DFT results

Mo2N (I41/amd), In migration by the interstitial mechanism by DFT-r2SCAN => indium Bader net charge in the minimum-energy state -0.12 e, magnetic moment of the indium atom in the minimum-energy configuration 0 μB, ground-state relaxation volume 24.1 Å³, minimum In-Mo distance in the ground state 2.46 angstrom, minimum In-N distance in the ground state 2.84 angstrom
zinc-blende Si$_{0.5}$Ge$_{0.5}$, interstitial vanadium, an ordered alloy, charge +2, spin 3/2, about Td symmetry, nucleus: Si with 4 Ge at 2.39 to 2.40 Å, 4.62 Å from the atom with the most spin, mean of 12 alike by r²SCAN on HSE06 geometries (remark: the isotropic part lacks core polarization) => isotropic hyperfine constant a(²⁹Si) 0.04 MHz, ²⁹Si anisotropic HFCC A$_{aniso}$ (A∥ = A$_{iso}$ + 2A_aniso) 0.17 MHz
bond scission in adsorbed CH$_3$CH$_2$CH$_2$CH$_3$ yielding CH$_3$CH$_2$CH$_2$CH$_2$* + H* on the Si/Ti-terminated (131) plane of the C54 polymorph of TiSi$_2$ (Miller indices for a < b < c) by rev-vdW-DF2 (remark: this method missed its lab check; the barrier may be too low, as DFT didn't follow the whole path) => activation energy from the adsorbed reactant 0.81 eV, TS energy vs. gas-phase reactant 0.06 eV
zinc-blende aluminum arsenide, substitutional O impurity at the As site, charge +1, C3v symmetry, local vibrational mode: the 5th highest of 5, 2-fold degenerate, in a phonon gap by DFT-r2SCAN (remark: the structure may be metastable in r2SCAN) => fractional contribution of a nearby arsenic atom to the kinetic energy of the mode (3rd highest of 3 such contributions) 0.02
gas-phase reaction Mo(CO)5(NCMe) → Mo(CO)5 + MeCN, NCMe: acetonitrile by a collision-limit estimate on ωB97M-V//PBE0-D3(BJ) (remark: not checked against measurements) => upper-bound log10 k(p→∞) at 200 °C, with k in s⁻¹ 4.6, upper-bound log10 k(p→∞) at 300 °C, with k in s⁻¹ 6.9, upper-bound log10 k(p→∞) at 400 °C, with k in s⁻¹ 8.5
MoOCl$_4$(ads) on Al-precovered Mo(321) with an Al areal density of 5.4 × 10^14 cm⁻², periodic surface cell of 1.11 square nanometres by rev-vdW-DF2 (remark: this method missed its lab check on clean surfaces; an adsorbed state may be short-lived; it may split as it lands) => adsorption energy (negative values indicate binding) -5.19 eV, adsorption energy relative to that on the clean surface (positive = destabilized) 1.67 eV
RuTi (Pm$\bar{3}$m, no. 221), solute Ni atoms, Δμ$_i$ ≤ 0 and vacancy E$_f$ ≥ 0 as the only bounds on the rich limits, no limits from other compounds by DFT-r2SCAN (remark: this method missed its lab check; this route is in doubt) => equilibrium activation energy for diffusion by the Ru vacancy mechanism, relative to its most stable site (Ru-rich limit) 7.58 eV, Q (V_Ti mechanism, equilibrium, Ru-rich, from the most stable site) 5.00 eV, Q (V_Ru mechanism, equilibrium, Ti-rich, from the most stable site) 5.26 eV, equilibrium activation energy for diffusion by the Ti vacancy mechanism, relative to its most stable site (Ti-rich limit) 9.47 eV
(111) face of bare platinum, ordered monolayer of the alcohol C4H10O (R-OH → RO* + ½ H2, R = butyl), surface density 3.75 molecules per nm², 1 in each cell by rev-vdW-DF2 (remark: this kind of calculation missed its lab check; such tilts were far too large) => tilt angle of the tails relative to the surface normal 63 °
amorphous mixed oxide of indium, gallium and zinc in the atomic proportions 4:2:3, In atom (neighbours O at 2.07, 2.09, 2.14, 2.24 and 2.28 Å; nearest metal In at 3.23 Å; 2.23 Å from the defect) at an O vacancy with one H 3.5 Å away (charge 0; as H on metal; the missing O was bonded to 1 In, 1 Ga and 2 Zn; the metals nearest to the vacant site are In at 1.7 Å, In at 2.2 Å, In at 2.3 Å, Zn at 2.9 Å and Ga at 3.4 Å) by HSE06 on r²SCAN geometries (remark: not checked against measurements; a learned potential made the glass; this method's Ga and In couplings were 30 to 70% too small in two measured radicals; the isotropic part lacks core polarization; this form is never the stable one in HSE06) => ¹¹⁵In Fermi contact hyperfine coupling 64.1 MHz, smallest-magnitude principal value of the ¹¹⁵In hyperfine tensor 51.6 MHz, principal value of A(¹¹⁵In) with the second-largest magnitude 53.6 MHz, principal hyperfine parameter A$_{ii}$ of ¹¹⁵In (largest in magnitude) 87.1 MHz
clean (110) surface of tungsten, C atom (bonded to H, 2 C and Co; one of 5 alike) of intact adsorbed CoCp(CO)2, areal coverage of 0.88 per square nanometer by r²SCAN ΔSCF on r²SCAN+rVV10 geometries (remark: not checked against measurements; at best metastable, as a reacted form is lower) => core-level C 1s binding-energy shift (relative to C bonded to H, 2 C and Co in gaseous CoCp(CO)2, after adding the adsorbate-free surface's work function) -1.45 eV, initial-state part of the C 1s shift (relative to C bonded to H, 2 C and Co in gaseous CoCp(CO)2, after adding the adsorbate-free surface's work function) 0.98 eV, final-state (screening) part of the C 1s shift (relative to C bonded to H, 2 C and Co in gaseous CoCp(CO)2, after adding the adsorbate-free surface's work function) -2.43 eV
clean Si(001)-2×1, band of the antisymmetric Ge-H stretch of GeH2 bonded to two Ge (mixed with the Ge-H stretch of GeH2 bonded to Ge; one mode per cell) at the reacting site after the step Ge2H6(g) → Ge2H5* + H* (at the two atoms of one dimer (bare Ge and bare Ge)), 2.4 nm² cell by rev-vdW-DF2 (remark: not checked against measurements; the product may have lower forms) => out-of-plane IR intensity per cell 0.1 km/mol
outward diffusion of N at the Nb(110) surface, 1.6 N atoms/nm², from its most stable site up to 2.15 Å deep to that on the surface by r²SCAN+rVV10 + harmonic transition-state theory on rescaled rev-vdW-DF2 geometries and vibrations (remark: the same calculation in rev-vdW-DF2 missed its lab check) => log₁₀[k(200 °C)/s⁻¹] 3.9, log₁₀[k(300 °C)/s⁻¹] 5.5, log₁₀[k(400 °C)/s⁻¹] 6.6
reaction Rh(acac)(cod)(g) → Rh(s) + 11/2 C2H2(g) + 2 CO(g) + 4 H2(g), acac: acetylacetonate, cod: 1,5-cyclooctadiene by optB88-vdW//rev-vdW-DF2 (remark: this method missed its lab check, putting depositions too far uphill) => E$_{elec}$(products) − E$_{elec}$(reactants) 16.29 eV, free energy change of the reaction at 200 °C, 1 bar of each gas 6.98 eV, free energy change of the reaction at 300 °C, 1 bar of each gas 5.36 eV, free energy change of the reaction at 400 °C, 1 bar of each gas 3.72 eV
the aqueous cleavage of the Si-O bond of SiF-O at a corner of the cube Si8O12, whose other corners bear H (a cluster model of SiO2) by HF2⁻, 3 further explicit waters, etchant at 1 mol/L, associative path by ωB97M-V/SMD//B3LYP-D4 (remark: this method missed its lab check) => gas-phase electronic contribution to the activation free energy at 25 °C -73.9 kJ mol⁻¹, continuum solvation contribution to the Gibbs energy of activation at 25 °C 41.8 kJ mol⁻¹, ΔZPE term of the free-energy barrier ΔG‡ at 25 °C 10.7 kJ mol⁻¹, thermal enthalpy term in the activation free energy at 25 °C -3.4 kJ mol⁻¹, entropy correction (-TΔS) to the Gibbs activation energy at 25 °C 66.7 kJ mol⁻¹
InGaZnO$_4$ (amorphous, OH coverage 6.9 nm⁻²), reaction O-H* + SiMe3(NHSiMe3) → O-SiMe3* + SiMe3(NH2) (first ligand exchange), computational cell spanning 1.16 nm^2 by r²SCAN+rVV10 (remark: one patch of a glass that a learned potential made) => newly formed Si–O bond distance in the final state 1.67 angstrom
amorphous In-Ga oxide (In:Ga = 1:5), O atom (bonded to 1 In and 3 Ga; to 1 In and 2 Ga without the defect; 3.21 Å from the defect) at an O vacancy (charge +2; the missing O was bonded to 3 Ga; nearest metals Ga at 1.6 Å, Ga at 2.4 Å, Ga at 3.1 Å, In at 3.3 Å and Ga at 3.6 Å) by DFT-r2SCAN (remark: not checked against measurements; a learned potential made the glass; includes a lasting rearrangement of the glass; without the cell's charged background, about 0.2 eV higher per unit of positive charge; with the core hole its sign may differ) => O 1s BE shift (initial state only) vs. mean O BE of the defect-free film 0.34 eV, initial-state oxygen 1s core-electron binding energy minus that of the same atom without the defect 0.07 eV